Calculations on gaseous CHClBr2 (name: dibromochloromethane) with ωB97M-V without VV10//ωB97X-D3(BJ) yield a dipole moment of 0.91 D and a static isotropic electronic polarizability α_iso of 10.6 Å3.
Calculations on gaseous AlH3(NCMe) (NCMe: acetonitrile) with PBE0-D3(BJ) yield a dipole moment of 8.35 D, a highest occupied molecular orbital eigenvalue, ε_HOMO of -7.16 eV, a calculated E_gap (HOMO-LUMO) of 6.31 eV, a ZPE correction to the electronic energy of 175.8 kJ mol⁻¹, a standard molar entropy at 298 K of 326 J/(mol K) and a harmonic wavenumber of the strongest infrared band of 1848 cm⁻¹.
Calculations on gaseous GeMe(OMe)3 with PBE0-D3(BJ) yield a dipole moment of 1.02 D, a highest occupied molecular orbital eigenvalue, ε_HOMO of -7.74 eV, a calculated E_gap (HOMO-LUMO) of 7.49 eV, a ZPE correction to the electronic energy of 428.3 kJ mol⁻¹, a standard molar entropy at 298 K of 479 J/(mol K) and a harmonic wavenumber of the strongest infrared band of 1113 cm⁻¹.
Calculations on an isolated pair of neutral Cd and I atoms (lowest electronic state found, positive if the I end is positive) with scalar-relativistic r2SCAN yield a μ(R = 2.4 Å) of -1.74 D and a μ(R = 2.6 Å) of -2.54 D.
With ωB97M-V without VV10//ωB97X-D3(BJ), we obtain for gaseous GeCl3(dmp) (name: trichloro(3-dimethylaminopropyl)germane) a dipole moment of 4.95 D.
Calculations on gaseous Mg(NH2) (name: amidomagnesium) with ωB97M-V without VV10//ωB97X-D3(BJ) yield a dipole moment of 1.25 D.
Calculations on gaseous Sn(NEtMe)4 (name: tetrakis(ethylmethylamido)tin) with ωB97M-V without VV10//ωB97X-D3(BJ) yield a dipole moment of 0.53 D.
With scalar-relativistic r2SCAN, we obtain for an isolated Sb⁰–Os⁰ atom pair (lowest electronic state found, positive when Os carries the partial positive charge) a μ(R = 0.4 Å) of 2.07 D, a μ(R = 0.45 Å) of 1.78 D, a μ(R = 0.5 Å) of 3.04 D, a μ(R = 0.6 Å) of -0.14 D, a μ(R = 0.7 Å) of -3.21 D and a μ(R = 0.8 Å) of -2.74 D.
With ωB97M-V without VV10//ωB97X-D3(BJ), we obtain for gaseous n-Si4H10 (name: tetrasilane) a dipole moment of 0.18 D and a static isotropic electronic polarizability α_iso of 18.3 Å3.
With scalar-relativistic r2SCAN, we obtain for an isolated Br⁰–Nb⁰ atom pair (lowest electronic state found, positive when Nb carries the partial positive charge) a μ(R = 2.2 Å) of 2.36 D.
With PBE0-D3(BJ), we obtain for gaseous HfCl4 an electric dipole moment of 0.00 D, an orbital energy of the HOMO, ε_HOMO of -9.70 eV, a calculated ΔE_HOMO-LUMO of 7.60 eV, a zero-point correction of 12.5 kJ mol⁻¹ and a standard molar entropy at 298 K of 368 J/(mol K).
With ωB97M-V without VV10//ωB97X-D3(BJ), we obtain for gaseous Ru(CO)4(N2) (name: tetracarbonyl(dinitrogen)ruthenium) a dipole moment of 1.38 D.
With scalar-relativistic r2SCAN, we obtain for an isolated Sn⁰–Re⁰ atom pair (lowest electronic state found, positive when Re carries the partial positive charge) a μ(R = 0.4 Å) of 0.19 D, a μ(R = 0.45 Å) of 2.79 D, a μ(R = 0.5 Å) of 1.31 D, a μ(R = 0.6 Å) of 2.86 D, a μ(R = 0.7 Å) of 1.97 D and a μ(R = 0.8 Å) of 1.76 D.
With PBE0-D3(BJ), we obtain for gaseous [CuF]2 a dipole moment of 6.39 D, a highest occupied molecular orbital eigenvalue, ε_HOMO of -7.17 eV, a calculated E_gap (HOMO-LUMO) of 3.44 eV, a ZPE correction to the electronic energy of 12.1 kJ mol⁻¹, a standard molar entropy at 298 K of 326 J/(mol K) and a harmonic wavenumber of the strongest infrared band of 677 cm⁻¹.
With ωB97X-D3(BJ), we obtain for gaseous MoO(OH)F3 a dipole moment of 2.79 D.
Calculations on gaseous BiH2(NiPr2) with PBE0-D3(BJ) yield a dipole moment of 0.79 D, a highest occupied molecular orbital eigenvalue, ε_HOMO of -5.84 eV, a calculated E_gap (HOMO-LUMO) of 5.29 eV, a ZPE correction to the electronic energy of 543.0 kJ mol⁻¹, a standard molar entropy at 298 K of 456 J/(mol K) and a harmonic wavenumber of the strongest infrared band of 1745 cm⁻¹.